bare W(110), Mo(CO)6 adsorbed on a full inhibitor layer of hexanethiol (bound by HexSH → C6H13S* + ½ H2; 6.1 per nm²), 1.48 nm² cell, gas at 10 Pa; transition-state theory on optB88-vdW//r2SCAN+rVV10 (remark: not checked against measurements; with estimated vibrations); log10(equilibrium coverage) of the molecularly adsorbed species at 250 °C, as a fraction of sites and with reactions neglected -10.1
amorphous HfO2 with 6.7 OH per nm², reaction O-H* + Hf(OtBu)4 → O-Hf(OtBu)3* + tBuOH (Hf(OtBu)4 = tetrakis(tert-butoxo)hafnium), 2.39 nm² cell; HSE06-D3(BJ)//r2SCAN+rVV10 (remark: not checked against measurements; includes a surface proton's move; one patch of a glass that a learned potential made); ΔE, separated reactants → adsorbed products -2.33 eV; overall reaction energy, separated reactants to separated products -1.52 eV; byproduct desorption energy, E_des 0.81 eV
a-In–Ga–Zn–O with cation ratio In:Ga:Zn = 1:4:1, In atom (neighbours O at 2.09, 2.14, 2.24, 2.25, 2.37 and 2.39 Å; nearest metal Ga at 3.14 Å; 4.68 Å from the defect) at an O vacancy (charge +1; the missing O was bonded to 1 In, 2 Ga and 1 Zn; nearest metals Ga at 1.8 Å, In at 2.3 Å, Zn at 2.7 Å, Ga at 2.8 Å and Zn at 3.2 Å); HSE06 on r2SCAN geometries (remark: a learned potential made the glass; this form is never the stable one in HSE06); s-orbital spin population in the atom's PAW sphere 0.003 electrons; spin-up minus spin-down p occupancy of the atom's PAW sphere 0.000 electrons; nd↑ − nd↓ in the atom's PAW sphere 0.000 electrons
a-Al2O3 (7.2 OH/nm²), reaction acetone → acetone* (bound by its C and its O), 1.11 nm² surface unit cell; r2SCAN+rVV10 (remark: one patch of a glass that a learned potential made; the slab has a lower form); QTAIM charge of the reacting Al atom at the transition state 2.60 e; QTAIM charge of the reacting C atom at the transition state 0.98 e
the reaction MoO2Br2* + H* → MoO2Br* + HBr* on Si-terminated hexagonal MoSi2(10-11); harmonic transition-state theory on optB88-vdW//rev-vdW-DF2 (remark: the same calculation in rev-vdW-DF2 missed its lab check on barriers); log10 of the forward rate coefficient in s⁻¹ per surface site at 200 °C, for unit coverages of the reactants -1.8; log10 of the forward rate coefficient in s⁻¹ per surface site at 300 °C, for unit coverages of the reactants 0.9; log10 of the forward rate coefficient in s⁻¹ per surface site at 400 °C, for unit coverages of the reactants 2.8; log10 of the reverse reaction rate per site in s⁻¹ at unit coverages and 300 °C 8.7
pseudomorphic Pt on clean TiC(100); r2SCAN+rVV10 (remark: this method missed its lab check on wetting); energy change per atom on transferring metal from its unstrained bulk to monolayer 1 (negative when it wets) 0.38 eV; ΔEf (ML 2) per atom vs. unstrained bulk metal 0.05 eV; ΔEf (ML 3) per atom vs. unstrained bulk metal 0.18 eV; γ(1 ML/substrate) − γ(bare substrate), with μ_metal = E_bulk 0.66 J/m2; binding energy per atom of the first monolayer relative to free atoms (positive = bound) 5.73 eV
a-InGaZnO4 obtained at a quenching rate of 3 K ps⁻¹, In atom (neighbours O at 2.09, 2.11, 2.11, 2.16 and 2.39 Å; nearest metal Zn at 3.13 Å; 3.92 Å from the defect) at interstitial H (charge +1; as a hydroxyl; nearest metals Zn at 2.3 Å, Ga at 2.4 Å, Zn at 2.4 Å, In at 2.6 Å and Zn at 2.7 Å); HSE06 ΔSCF on r2SCAN geometries (remark: not checked against measurements; a learned potential made the glass; without the cell's charged background, about 0.2 eV higher per unit of positive charge); In 3d XPS binding energy shift vs. the mean over In atoms in the defect-free film 0.37 eV
single V atom on a pristine graphene monolayer without a substrate; RPBE on r2SCAN+rVV10 geometries (remark: the same calculation in r2SCAN+rVV10 missed its lab check); binding energy at the most stable site, relative to the free atom (positive = bound) 0.66 eV; ΔETS for atom permeation, referenced to the gas-phase atom 5.41 eV
entrance-channel complex of the gas-phase MoCl5 + Si(CH3)(OSiH3)3 → Mo(CH3)Cl4 + SiCl(OSiH3)3 reaction, doublet; second reactant: a molecular model of a methyl; surface modeled: a low-k organosilicate; r2SCAN-D4//ωB97X-D3(BJ) (remark: not checked against measurements); 298 K enthalpy referenced to the isolated reactants -32.7 kJ mol⁻¹
wet-etch step in which aqueous Cl⁻ breaks the Al-O bond of the Al2O3 cluster model Al(OH)2(H2O)-OAl(OH)2(H2O), 3 additional explicit H₂O, etchant at 1 mol L⁻¹, path starting with binding of the new group at the metal center; LC-ωPBE-D3(BJ)/SMD//B3LYP-D4 (remark: this method missed its lab check; the metal has fewer neighbors than in many solids, so may react far more easily than its film; the metal may hold too few waters; ωB97M-V's barriers on metals are below measured ones; forms with a further bridge, which can be much lower, were left out); ΔG‡ at 25 °C (maximum rise in G from the reactants or any prior minimum) 42.1 kJ mol⁻¹; log10(k_Eyring/s⁻¹) per bond at 25 °C with 1 mol/L etchant 5.4
clean strained-Ge (001) surface (2×1, −1.5% in-plane strain), reaction Si2H6(g) → SiH3* + SiH3* (dissociative adsorption; the two halves go to the two atoms of one dimer) at whichever two nearby dimer atoms give the lowest path (bare Ge and bare Ge), surface cell area 2.48 nm²; RPBE//r2SCAN+rVV10 (remark: r2SCAN+rVV10 missed its lab check on barriers); transition-state energy relative to the adsorbed state 0.74 eV; ETS − E(separated reactants) 1.17 eV; energy barrier of the reverse step 2.18 eV; overall barrier height, largest energy difference between any state and a later, higher one 1.17 eV
the gas-phase reaction CH3CHCH2 → CH2CH + CH3; a collision-limit estimate on ωB97M(2)//PBE0-D3(BJ) with Lindemann falloff (remark: not checked against measurements); log₁₀ kub (s⁻¹), upper bound at T = 300 °C and p(N2) = 100 Pa -20.6
reaction Si(SiH3)F3(g) → Si(SiH3)F2(g) + F(g); r2SCAN-D4//ωB97X-D3(BJ) (remark: not checked against measurements); BDE(0 K) 6.68 eV
an isolated pair of neutral Ar and Rb atoms, lowest electronic state found, the interaction energy over the bare nuclei's repulsion; scalar-relativistic r2SCAN (remark: not checked against measurements); screening function φ(0.5 Å) 0.0661; screening function φ(0.6 Å) 0.0455; screening function φ(0.7 Å) 0.0335; screening function φ(0.8 Å) 0.0254; screening function φ(0.9 Å) 0.0194; screening function φ(1 Å) 0.0146
decomposition of adsorbed Ru(PF2)(PF3) to adsorbed Ru(PF2) and adsorbed PF3 on the Ru(0001) surface; r2SCAN+rVV10//rev-vdW-DF2 (remark: the same calculation in rev-vdW-DF2 missed its lab check); barrier height from the adsorbed reactant to the transition state 0.44 eV
a-SiO2 (4.1 OH/nm²), reaction C6H4N3* + H2O → benzotriazole + OH* at a full inhibitor layer of benzotriazole (bound by benzotriazole + OH* → C6H4N3* + H2O; 2.1 per nm²), supercell area 1.45 nm², p_gas = 10 Pa; transition-state theory on optB88-vdW//r2SCAN+rVV10 (remark: r2SCAN+rVV10 missed its lab check on layers' densities and losses; a higher saddle may lie on the way; one patch of a glass that a learned potential made; the slab has a lower form); kB T² d ln k/dT for the reaction from the adsorbed state at 250 °C 0.64 eV; log10 of the forward rate constant from the adsorbed state (s⁻¹) at 250 °C 6.5; log kb (base 10, backward reaction, s⁻¹) at 250 °C 2.7; base-10 logarithm of the reactive sticking coefficient, 250 °C -4.5
amorphous In-Zn-O with In:Zn = 2:1, In atom (bonded to 5 O at 2.09 to 2.29 Å), sample 2, generated by quenching, no defect introduced; r2SCAN with semicore states (remark: such values missed their lab check, which had only other elements; a learned potential made the glass); ¹¹⁵In quadrupolar coupling constant C_Q -116 MHz
elementary step NH* + O* → OH* + N* on Al3Sc(111) with mixed Al/Sc termination; harmonic transition-state theory on rev-vdW-DF2 (remark: this method missed its lab check on barriers); log10 of the forward rate coefficient in s⁻¹ per surface site at 200 °C, for unit coverages of the reactants -3.6; log10 of the forward rate coefficient in s⁻¹ per surface site at 300 °C, for unit coverages of the reactants -0.7; log10 of the forward rate coefficient in s⁻¹ per surface site at 400 °C, for unit coverages of the reactants 1.3; log10 of the reverse reaction rate per site in s⁻¹ at unit coverages and 300 °C 12.3
Si dangling bond back-bonded to two N and one O near the Si2N2O/Si(001) interface, 3.5 Å into the amorphous Si2N2O from interface 1, total charge 0, reaction: Si-H + HF → Si-F + H2; r2SCAN + harmonic transition-state theory (remark: one path at one site in one model; the products have a lower arrangement; only H's modes are counted; no tunnelling; not checked against measurements); kinetic isotope effect on the reverse rate constant, kH/kD, at 125 °C 2.1; kinetic isotope effect on the reverse rate constant, kH/kD, at 400 °C 2.0
wurtzite AlN alloyed with Ca and Zr at 12.5% and 12.5% of the cation sites, respectively, fully relaxed, single Al36Ca6Zr6N48 SQS, single domain; DFT (LDA) (remark: not checked against measurements); piezoelectric stress coefficient e33 2.26 C/m2; piezoelectric stress coefficient e31 -0.75 C/m2; piezoelectric stress coefficient e15 -0.33 C/m2; e31,f -1.99 C/m2
Sr in place of Al at the 180° domain wall on (10-10) in wurtzite AlN, the zigzag inversion boundary IDB*, charge -1, one defect per 93 Å² of wall, wall moving held flat; r2SCAN on r2SCAN+rVV10 geometries (remark: not checked against measurements; uncorrected for its images' field, which can attract the wall); Eb (wall step through the defect, easier direction) 3.547 eV; domain-wall step barrier through the defect, harder direction 3.810 eV; ΔE_barrier for the DW to pass the defect, overall, easier direction 3.768 eV; overall barrier to wall passage through the defect, higher-barrier direction 3.864 eV
second intermediate in the aqueous cleavage of the Ge-Ge bond of GeH(GeH3)F-GeH3 (a cluster model of germanium) by HF, 3 further explicit waters, etchant at 1 mol/L, associative path; at this point: with the bond broken and a new group on the center; B3LYP-D4/C-PCM; r(Ge–Ge_leaving) 5.442 Å
fcc Rh(310) slab with a clean, flat surface, primitive 2D unit cell of the surface; DFT (r2SCAN) (remark: not checked against measurements); probability of electron reflection into another band 0.44
reaction AlH3(N(CH3)3)* → AlH3* + N(CH3)3* on Mo(110) precovered with 10.7 F per nm², 1.12 nm² surface supercell; harmonic transition-state theory on r2SCAN+rVV10//rev-vdW-DF2 (remark: the same calculation in rev-vdW-DF2 missed its lab check on clean surfaces' barriers; the layer rearranges into a higher form than its reference, and a lower one may exist; an adsorbed state may be short-lived; it may split as it lands; the layer has a lower arrangement that the search missed; the barrier may be too high, as the path starts above the reactants' lowest state; only an estimate, as no saddle converged; may be too fast, as any rise to the separated fragments isn't counted); log₁₀ of the forward rate constant kf (s⁻¹) at 200 °C -5.6; log₁₀ of the forward rate constant kf (s⁻¹) at 300 °C -2.2; log₁₀ of the forward rate constant kf (s⁻¹) at 400 °C 0.1
the reaction CH3C(N)NC(CH)O* → CH3C(N)N* + CHCO* on Cu(111); optB88-vdW//rev-vdW-DF2 (remark: not checked against measurements); ΔE_rxn (species adsorbed separately) 0.71 eV
Si0.5Ge0.5(100)-(2×1), with one H on each dimer atom, etch step (*Ge)2(*GeH)SiH + H2O(g) → (*Ge)(*GeH)SiH(OH) + *GeH (H2O breaking the Si-Ge back bond), at the Si that starts bonded to H at 1.49, Ge at 2.38, Ge at 2.39 and Ge at 2.45 Å, whose 2.39 Å bond breaks, 1.22 nm² cell; HSE06-D3(BJ)//r2SCAN+rVV10 (remark: not checked against measurements; one random arrangement of the alloy); ΔE_ads prior to reaction (< 0 when bound) -0.22 eV; relative energy of the product (separated reactants = 0) 0.08 eV; ΔEr for the best of the sites examined (separated reactants to product) 0.02 eV
NbC(110) slab (space group Fm-3m, #225), 15.8 Å slab model cleaved across an interlayer gap of 1.58 Å, relaxed with (1×1) periodicity, each face ending in Nb and C, Nb atom 0.17 Å deeper than the atom nearest the vacuum; DFT (r2SCAN) (remark: may depend on the slab's thickness; r2SCAN probably overstates the clean faces' magnetism); outward displacement from the ideal bulk position -0.18 Å; lateral displacement relative to the bulk-terminated position 0.00 Å; Bader charge 1.52 e; nearest Nb–C separation 2.084 Å
one Li atom on a substrate-free 1H-MoSe2 single layer with an isolated Se vacancy in the upper atomic plane of Se, where the adatom comes to rest after approaching the upper face; r2SCAN+rVV10; net atomic charge of Li from Bader analysis 0.91 e; Hirshfeld magnetic moment of Li 0.02 μB; net spin moment 1 μB; minimum Li–Mo separation 2.92 Å
amorphous SiBCN with 8 at.% H (Si28B24N54C8H10 model), one NH3 molecule, at the minimum-energy site of one simulation cell, centre 1.83 Å from the closest atom of the guest-free glass, closest contact N···Si = 1.88 Å; r2SCAN on r2SCAN+rVV10 geometries (remark: not checked against measurements; the glass is a bond-switching model; bonds of the glass change; for the intact gas, which may also react with the glass; counted from a lower form of the glass); solution energy (relative to the free gas, negative if bound) -2.24 eV
Al-doped antipolar orthorhombic Pbca HfO2 with 6.25% Al on the cation sites and 1.56% charge-compensating O vacancies on the O sites, polar-phase (111) in-plane lattice, ε∥ = 0%, this phase in its lowest-energy epitaxial orientation, single quasirandom Hf30Al2O63 supercell; DFT (LDA) (remark: not checked against measurements); ΔE vs. polar Pca21 film -3.7 meV per formula unit
gaseous Ni(NH2)2⁺, doublet, cation of: diamidonickel; ωB97X-D3(BJ) (remark: a ground state's spin is unsure); shortest centre–ligand Ni–N bond distance 1.772 Å; longest Ni–N distance from the central atom to a ligand 1.867 Å; angle N-Ni-N 180 deg
Al(N(CH3)2)2Cp adsorbed on Al-terminated Al3Ta(110); detailed balance with unit sticking on r2SCAN+rVV10//rev-vdW-DF2 (remark: the same calculation in rev-vdW-DF2 missed its lab check on binding energies); desorption rate constant at 200 °C, log10(k/s⁻¹) -12.4; desorption rate constant at 300 °C, log10(k/s⁻¹) -6.6; desorption rate constant at 400 °C, log10(k/s⁻¹) -2.5